| Formula | Case | Functional | Remark | Result |
|---|---|---|---|---|
| a shorted capacitor of polar (Pca21) Hf0.5Zr0.5O2 (001) between Ti-ended TiN(111) electrodes | 8 cation planes thick, ordered alloy, rock-salt TiN strained to fit the film, abrupt single-domain model, polarization counted from cubic fluorite, with Y in place of all the outermost cations and 1/2 O removed for each outermost cation at its top interface, polarized toward the top interface | r²SCAN+rVV10 | not checked against measurements | electric field across the film thickness (negative when opposing the polarisation) -1.8 MV/cm |
| shorted capacitor of polar (Pca21) Hf0.5Zr0.5O2 (001) on Ti-ended TiN(111) and under Nb-ended NbN(111) | 8 cation planes thick, ordered alloy, rock-salt TiN and rock-salt NbN strained to fit the film, abrupt single-domain model, polarization counted from cubic fluorite, polarized toward the top interface | TASK on r²SCAN+rVV10 geometries | not checked against measurements; an electrode reconstructed | electric field across the film thickness (negative when opposing the polarisation) -4.0 MV/cm |
| shorted capacitor of tetragonal (P42/nmc) Hf0.5Zr0.5O2 (100) between RuAl(110) electrodes | 8 cation planes thick, ordered alloy, clamped to the polar phase's lattice, pseudocubic indices, fourfold axis in the plane along the polar phase's long axis, CsCl-type RuAl strained to fit the film, abrupt single-domain model | LDA on r²SCAN+rVV10 geometries | not checked against measurements | magnitude of E⊥ in the film 0.1 MV/cm |
| a shorted capacitor of polar (Pca21) HfO2 (001) between Co-ended CoSi2(001) electrodes | 8 cation planes thick, fluorite-type CoSi2 strained to fit the film, abrupt single-domain model, polarization counted from cubic fluorite | r²SCAN+rVV10 | not checked against measurements; the electrode is strained by up to 5.6% | electric field across the film thickness (negative when opposing the polarisation) 9.5 MV/cm |
| W/o-Hf₀.₅Zr₀.₅O₂/W stack in short circuit ((001)-oriented Pca2_1 film, (110)-oriented metal) | 8 cation planes thick, ordered alloy, bcc W strained to fit the film, single domain, polarization counted from cubic fluorite, with Sn in place of all the outermost cations at its top interface, polarized away from the top interface | PBEsol on r²SCAN+rVV10 geometries | not checked against measurements; an interface reacted | electric field across the film thickness (negative when opposing the polarisation) -1.5 MV/cm |
| Ru/o-HfO₂/Ru stack in short circuit ((111)-oriented Pca2_1 film, (0001)-oriented metal) | 6 cation planes thick, hcp Ru strained to fit the film, abrupt single-domain model, polarization counted from cubic fluorite, with 1/2 O added for each outermost cation at its top interface, polarized toward the top interface | TASK on r²SCAN+rVV10 geometries | not checked against measurements | electric field across the film thickness (negative when opposing the polarisation) 4.3 MV/cm |
| ferroelectric o-phase (Pca21) ZrO₂ (001) layer between two grounded N-terminated MoN (0001) contacts | 8 cation monolayers, single-domain state, abrupt contacts to NiAs-type MoN strained onto the film, P defined relative to centrosymmetric cubic fluorite | PBEsol in Quantum ESPRESSO on r²SCAN+rVV10 geometries | not checked against measurements; the electrode is strained by up to 7.6%; an electrode reconstructed | electric field across the film thickness (negative when opposing the polarisation) 9.8 MV/cm |
| wurtzite-phase Al₀.₆₇Sc₀.₃₃N(0001) layer between two tungsten (110) contacts held at the same potential | 8 cation planes thick, ordered alloy with zigzag chains of the rarer cation, bcc W strained to fit the film, abrupt single-domain model, with 1/3 N added for each outermost cation at its top interface, polarized away from the top interface | LDA on r²SCAN+rVV10 geometries | not checked against measurements | electric field across the film thickness (negative when opposing the polarisation) 1.3 MV/cm |
| shorted parallel-plate capacitor made of (0001)-oriented WZ Al₀.₈₆Sc₀.₁₄N and (111)-oriented, vanadium-terminated VN electrodes | ferroelectric: 8 cation layers, single domain, ordering: zigzag minority-cation chains, electrodes: rock-salt VN strained to the ferroelectric, interfaces: abrupt | r²SCAN+rVV10 | not checked against measurements | electric field across the film thickness (negative when opposing the polarisation) 5.5 MV/cm |
| Ru/o-ZrO₂/Ru stack in short circuit ((111)-oriented Pca2_1 film, (0001)-oriented metal) | 6 cation planes thick, hcp Ru strained to fit the film, abrupt single-domain model, polarization counted from cubic fluorite, with 1/2 O removed for each outermost cation at its top interface, polarized toward the top interface | RPBE on r²SCAN+rVV10 geometries | not checked against measurements | electric field across the film thickness (negative when opposing the polarisation) -0.8 MV/cm |
| ferroelectric o-phase (Pca21) ZrO₂ (001) layer between two grounded Ti-terminated TiN (111) contacts | 8 cation planes thick, rock-salt TiN strained to fit the film, abrupt single-domain model, polarization counted from cubic fluorite, with 1/2 O removed for each outermost cation at its top interface, polarized away from the top interface | TASK on r²SCAN+rVV10 geometries | not checked against measurements | electric field across the film thickness (negative when opposing the polarisation) -1.9 MV/cm |
| a shorted capacitor of polar (Pca21) Hf0.5Zr0.5O2 (001) between Cr(110) electrodes | 8 cation planes thick, ordered alloy, bcc Cr strained to fit the film, abrupt single-domain model, polarization counted from cubic fluorite | r²SCAN+rVV10 | not checked against measurements; the electrode is strained by up to 5.4% | electric field across the film thickness (negative when opposing the polarisation) 1.7 MV/cm |
| shorted parallel-plate capacitor made of (0001)-oriented WZ Al₀.₆₇Sc₀.₃₃N and (111)-oriented, titanium-terminated TiN electrodes | 8 ML (cation planes), minority cation in zigzag chains, rocksalt TiN strained in-plane to the film, sharp interfaces, single domain, interfacial metal layer of the top electrode replaced by Nb, P pointing toward the top interface | PBEsol on r²SCAN+rVV10 geometries | not checked against measurements; the electrode is strained by up to 5.6% | electric field across the film thickness (negative when opposing the polarisation) 5.0 MV/cm |
| Ru/o-Hf₀.₅Zr₀.₅O₂/Ru stack in short circuit ((111)-oriented Pca2_1 film, (0001)-oriented metal) | 6 cation planes thick, ordered alloy, hcp Ru strained to fit the film, abrupt single-domain model, polarization counted from cubic fluorite, with Sn in place of all the outermost cations at its top interface, polarized away from the top interface | r²SCAN+rVV10 | not checked against measurements; the film became distorted at an interface | electric field across the film thickness (negative when opposing the polarisation) -2.5 MV/cm |
| a shorted capacitor of polar (Pca21) ZrO2 (001) between Mo(110) electrodes | 8 cation planes thick, bcc Mo strained to fit the film, abrupt single-domain model, polarization counted from cubic fluorite, with 1/2 F added for each outermost cation at its top interface, polarized toward the top interface | PBEsol on r²SCAN+rVV10 geometries | not checked against measurements | electric field across the film thickness (negative when opposing the polarisation) 0.8 MV/cm |
| wurtzite AlN(0001) capacitor with Ru(0001) electrodes under short-circuit boundary conditions | 8 cation planes thick, hcp Ru strained to fit the film, abrupt single-domain model, with 1/3 N added for each outermost cation at its top interface, polarized away from the top interface | PBEsol on r²SCAN+rVV10 geometries | not checked against measurements | electric field across the film thickness (negative when opposing the polarisation) 3.9 MV/cm |
| a shorted capacitor of wurtzite Ga0.67Sc0.33N (0001) between Rh(111) electrodes | 8 cation planes thick, ordered alloy with zigzag chains of the rarer cation, fcc Rh strained to fit the film, abrupt single-domain model | LDA on r²SCAN+rVV10 geometries | not checked against measurements | electric field across the film thickness (negative when opposing the polarisation) 1.5 MV/cm |
| a shorted capacitor of polar (Pca21) HfO2 (111) between Pd(111) electrodes | 6 cation planes thick, fcc Pd strained to fit the film, abrupt single-domain model, polarization counted from cubic fluorite | RPBE on r²SCAN+rVV10 geometries | not checked against measurements | electric field across the film thickness (negative when opposing the polarisation) -1.1 MV/cm |
| short-circuited metal-insulator-metal stack of Ni(001), tetragonal P42/nmc Hf₀.₅Zr₀.₅O₂(100) and Ni(001) | 8 cation planes thick, ordered alloy, clamped to the polar phase's lattice, pseudocubic indices, fourfold axis in the plane along the polar phase's long axis, fcc Ni strained to fit the film, abrupt single-domain model | PBEsol on r²SCAN+rVV10 geometries | not checked against measurements | magnitude of E⊥ in the film 0.0 MV/cm |
| Ir(001)/BaTiO₃(001)/SrRuO₃(001) capacitor, listed top to bottom, with SrO-ended SrRuO₃ and tetragonal P4mm BaTiO₃, in short circuit | film 17 cation planes thick, TiO₂-terminated, cubic perovskite SrRuO₃ and fcc Ir both strained to fit the film, abrupt interfaces and a single domain, polarized downward | LDA on r²SCAN+rVV10 geometries | not checked against measurements; sensitive to spin; a band edge is near the Fermi level in r2SCAN+rVV10, so carriers may spill into the film | electric field across the film thickness (negative when opposing the polarisation) -1.0 MV/cm |
| shorted capacitor of wurtzite Al0.67Sc0.33N (0001) on Pt(111) and under Hf-ended HfN(111) | 8 cation planes thick, ordered alloy with zigzag chains of the rarer cation, fcc Pt and rock-salt HfN strained to fit the film, abrupt single-domain model, polarized toward the top interface | RPBE on r²SCAN+rVV10 geometries | not checked against measurements; a band edge may be pinned at the Fermi level | electric field across the film thickness (negative when opposing the polarisation) -7.0 MV/cm |
| a shorted capacitor of tetragonal (P4mm) BaTiO3 (001) between Ag(001) electrodes | 17 cation planes thick, ending in BaO, fcc Ag strained to fit the film, abrupt single-domain model | PBEsol in Quantum ESPRESSO on r²SCAN+rVV10 geometries | not checked against measurements; sensitive to the k-mesh | electric field across the film thickness (negative when opposing the polarisation) -2.1 MV/cm |
| Rh/o-Hf₀.₅Zr₀.₅O₂/Rh stack in short circuit ((001)-oriented Pca2_1 film, (110)-oriented metal) | tFE = 8 cation layers, ordered alloy, Rh (FCC) strained to match the FE, single domain, abrupt metal/FE interfaces, P = 0 for cubic fluorite | r²SCAN+rVV10 | not checked against measurements | electric field across the film thickness (negative when opposing the polarisation) 2.3 MV/cm |
| MFM capacitor at 0 V (ferroelectric: Pca21 HfO₂ (111), both electrodes: Ag (111)) | 6 cation layers, mismatch taken up by straining the fcc Ag, abrupt interfaces, no domain walls, P = 0 taken at cubic fluorite | r²SCAN+rVV10 | not checked against measurements; the electrode is strained by up to 7.0%; an electrode reconstructed | electric field across the film thickness (negative when opposing the polarisation) -4.0 MV/cm |